Computed values

Task: estimate the DFT-r2SCAN result for the point defect Se_P in Cr₄GeC₂P in No. 187 (sublattice concentration 1/4).
Answer: substitutional energy 0.42 eV

Q: What does BEEF-vdW give for the neutral point defect Te_Co (next to 2 Br and 4 Te) in Co₂Te₂ClBr in No. 25 (cell size N_atoms = 24) (remark: doubtful)?
A: The DOS near E_F (about ±0.4 eV) is 0.499 states/eV per atom and the total spin magnetic moment of the cell is 0.014 μ_B.